Computed values

Crystal	Space group	Theory	Result
ordered BaIn1.5Ga0.5	Cm	DFT (r2SCAN)	mean Bader basin volume V_Bader of Ba 29.7 Å³; mean Bader basin volume V_Bader of In 32.6 Å³; mean Bader basin volume V_Bader of Ga 28.6 Å³
Sm(OH)2Cl	Pnma	DFT (r2SCAN)	mean Bader basin volume V_Bader of Sm 15.3 Å³; mean Bader basin volume V_Bader of O 13.5 Å³; mean Bader basin volume V_Bader of H 2.2 Å³; mean Bader basin volume V_Bader of Cl 27.6 Å³
C12H15N3O7S	P2_1	r²SCAN+rVV10	mean Bader basin volume V_Bader of C 8.8 Å³; mean Bader basin volume V_Bader of H 4.0 Å³; mean Bader basin volume V_Bader of O 17.7 Å³; mean Bader basin volume V_Bader of N 14.6 Å³; mean Bader basin volume V_Bader of S 5.1 Å³
Au4Ga2Sn	R-3m	DFT (r2SCAN)	mean Bader basin volume V_Bader of Au 23.4 Å³; mean Bader basin volume V_Bader of Ga 15.2 Å³; mean Bader basin volume V_Bader of Sn 19.1 Å³
L21 Fe2CrGa	-	DFT (r2SCAN)	mean Bader basin volume V_Bader of Fe 12.2 Å³; mean Bader basin volume V_Bader of Cr 11.1 Å³; mean Bader basin volume V_Bader of Ga 13.2 Å³
Ba3(Te2O5)(TeO3)Br2	Pnma	DFT (r2SCAN)	mean Bader basin volume V_Bader of Ba 25.0 Å³; mean Bader basin volume V_Bader of Te 21.0 Å³; mean Bader basin volume V_Bader of Br 38.6 Å³; mean Bader basin volume V_Bader of O 16.5 Å³
Hf5Sn2	Cmcm	DFT (r2SCAN)	mean Bader basin volume V_Bader of Hf 18.9 Å³; mean Bader basin volume V_Bader of Sn 31.2 Å³
MnSb	Pmma	DFT (r2SCAN)	mean Bader basin volume V_Bader of Mn 14.0 Å³; mean Bader basin volume V_Bader of Sb 30.1 Å³
CaAu4In5	C2/m	DFT (r2SCAN)	mean Bader basin volume V_Bader of Ca 13.6 Å³; mean Bader basin volume V_Bader of Au 27.4 Å³; mean Bader basin volume V_Bader of In 22.1 Å³
Ag12Zn3Ga	P4/mmm	DFT (r2SCAN)	mean Bader basin volume V_Bader of Ag 17.4 Å³; mean Bader basin volume V_Bader of Zn 13.8 Å³; mean Bader basin volume V_Bader of Ga 15.6 Å³
V2Ru3Si	Cmmm	DFT (r2SCAN)	mean Bader basin volume V_Bader of V 9.2 Å³; mean Bader basin volume V_Bader of Ru 16.5 Å³; mean Bader basin volume V_Bader of Si 10.5 Å³
TlCuPdCl5	C2/c	r²SCAN+U+rVV10	mean Bader basin volume V_Bader of Tl 30.7 Å³; mean Bader basin volume V_Bader of Cu 14.5 Å³; mean Bader basin volume V_Bader of Pd 14.0 Å³; mean Bader basin volume V_Bader of Cl 27.0 Å³
Sc4CBi2N	P-3m1	DFT (r2SCAN)	mean Bader basin volume V_Bader of Sc 11.1 Å³; mean Bader basin volume V_Bader of C 18.8 Å³; mean Bader basin volume V_Bader of Bi 33.3 Å³; mean Bader basin volume V_Bader of N 16.4 Å³
Ga3AsTe3	Cm	r²SCAN+rVV10	mean Bader basin volume V_Bader of Ga 17.8 Å³; mean Bader basin volume V_Bader of As 29.4 Å³; mean Bader basin volume V_Bader of Te 38.5 Å³
ordered Hg0.5Zn0.5O	R-3m	DFT (r2SCAN)	mean Bader basin volume V_Bader of Hg 20.3 Å³; mean Bader basin volume V_Bader of Zn 9.0 Å³; mean Bader basin volume V_Bader of O 12.3 Å³
Li8HgAl2	R-3m	DFT (r2SCAN)	mean Bader basin volume V_Bader of Li 4.0 Å³; mean Bader basin volume V_Bader of Hg 55.9 Å³; mean Bader basin volume V_Bader of Al 49.5 Å³